Calculated properties

r2SCAN run on tetragonal GeLaSc (space group I4/mmm, No. 139) finished: bulk elastic modulus = 65 GPa